According to DD-PBE0, interstitial H in amorphous InGaZnO4 (cooled at 3 K/ps) (168-atom sample no. 7) (remark: a learned potential made the glass; not checked against measurements) has a +1/-1 charge-state transition level measured downward from the CBM (each charge at its preferred site, non-hydride configurations excluded at -1) of -0.33 eV and a trap depth below E_C of the (+1/-1) level, with the energetically preferred site taken for each charge of -0.07 eV.